DFT results

Task: estimate the r2SCAN result for a Ga atom (with a share of the trapped electrons; neighbours O at 1.87, 1.91 and 1.95 Å; nearest metal In at 2.63 Å; 1.64 Å from the defect) at an O vacancy holding one H (charge -1; as H on metal; the missing O was bonded to 2 In and 2 Zn; nearest metals Ga at 1.6 Å, In at 1.6 Å, Zn at 2.1 Å, Ga at 3.2 Å and Zn at 3.4 Å) in amorphous indium gallium zinc oxide with an atomic ratio of In:Ga:Zn = 3:1:1 (remark: a learned potential made the glass; it may ionize in a larger cell; metals trap two of the electrons, and in HSE06 such forms are almost never as stable as charge +1).
Answer: excess s-electron population in the atomic sphere over that of the same atom in the absence of the defect 0.11

Task: estimate the r2SCAN result for an In atom (with a share of the trapped electrons; neighbours O at 2.11, 2.13, 2.14, 2.22 and 2.39 Å; nearest metal In at 2.99 Å; 2.27 Å from the defect) at an O vacancy (charge 0; the missing O was bonded to 3 In and 1 Zn; nearest metals In at 1.9 Å, In at 2.2 Å, Zn at 2.3 Å, In at 2.3 Å and Zn at 3.2 Å) in amorphous indium gallium zinc oxide with an atomic ratio of In:Ga:Zn = 4:2:3 (remark: a learned potential made the glass; it may ionize in a larger cell).
Answer: excess s-electron population in the atomic sphere over that of the same atom in the absence of the defect 0.06

Q: What does r2SCAN give for a Ga atom (with a share of the trapped electrons; neighbours O at 1.86, 1.89 and 1.91 Å; nearest metal Ga at 2.53 Å; 1.38 Å from the defect) at an O vacancy (charge 0; the missing O was bonded to 2 Ga and 1 Zn; nearest metals Ga at 1.4 Å, Ga at 1.5 Å, Zn at 2.8 Å, In at 2.9 Å and In at 3.4 Å) in non-crystalline InGaZnO$_4$ (remark: a learned potential made the glass; includes a lasting rearrangement of the glass)?
A: The excess s-electron population in the atomic sphere over that of the same atom in the absence of the defect is 0.09.

Q: What does r2SCAN give for a Ga atom (with a share of the trapped electrons; neighbours O at 1.85, 1.89 and 1.97 Å; nearest metal In at 2.64 Å; 1.71 Å from the defect) at an O vacancy (charge 0; the missing O was bonded to 3 In and 1 Ga; nearest metals Ga at 1.7 Å, In at 2.2 Å, In at 2.5 Å, In at 2.6 Å and Zn at 3.1 Å) in amorphous indium gallium zinc oxide with an atomic ratio of In:Ga:Zn = 1:3:2 (remark: a learned potential made the glass)?
A: The excess s-electron population in the atomic sphere over that of the same atom in the absence of the defect is 0.10.

Task: estimate the r2SCAN result for a Ga atom (with a share of the trapped electrons; neighbours O at 1.86, 1.88 and 1.89 Å; nearest metal In at 2.74 Å; 1.31 Å from the defect) at an O vacancy holding one H (charge -1; as H on metal; the missing O was bonded to 3 In and 1 Ga; nearest metals Ga at 1.3 Å, In at 1.7 Å, In at 2.6 Å, In at 2.6 Å and In at 3.7 Å) in amorphous indium-gallium oxide (3:1 In:Ga) (remark: a learned potential made the glass; metals trap two of the electrons, and in HSE06 such forms are almost never as stable as charge +1).
Answer: excess s-electron population in the atomic sphere over that of the same atom in the absence of the defect 0.06

Task: estimate the r2SCAN result for an In atom (with a share of the trapped electrons; neighbours O at 2.16, 2.16, 2.24 and 2.48 Å; nearest metal In at 2.73 Å; 2.77 Å from the defect) at interstitial H (charge -1; as a hydroxyl; nearest metals In at 2.7 Å, In at 2.8 Å, In at 2.9 Å, Ga at 2.9 Å and Ga at 2.9 Å) in amorphous In-Ga-Zn oxide (In:Ga:Zn = 2:1:1) (remark: a learned potential made the glass; metals trap two of the electrons, and in HSE06 such forms are almost never as stable as charge +1; includes a lasting rearrangement of the glass).
Answer: excess s-electron population in the atomic sphere over that of the same atom in the absence of the defect 0.14

Q: What does r2SCAN give for a Ga atom (with a share of the trapped electrons; neighbours O at 1.81, 1.87 and 1.88 Å; nearest metal Ga at 2.71 Å; 1.64 Å from the defect) at an O vacancy (charge 0; the missing O was bonded to 2 Ga and 1 Zn; nearest metals Ga at 1.4 Å, Ga at 1.6 Å, Zn at 1.7 Å, Ga at 3.1 Å and Ga at 3.5 Å) in amorphous indium gallium zinc oxide with an atomic ratio of In:Ga:Zn = 1:1:4 (remark: a learned potential made the glass)?
A: The excess s-electron population in the atomic sphere over that of the same atom in the absence of the defect is 0.05.

Task: estimate the r2SCAN result for an In atom (with a share of the trapped electrons; neighbours O at 2.15, 2.23, 2.24, 2.27 and 2.31 Å; nearest metal In at 2.79 Å; 1.99 Å from the defect) at an O vacancy (charge 0; the missing O was bonded to 3 In and 1 Ga; nearest metals In at 1.7 Å, In at 2.0 Å, Ga at 2.2 Å, In at 2.7 Å and Ga at 3.3 Å) in amorphous indium-gallium oxide (2:1 In:Ga) (remark: a learned potential made the glass; includes a lasting rearrangement of the glass).
Answer: excess s-electron population in the atomic sphere over that of the same atom in the absence of the defect 0.10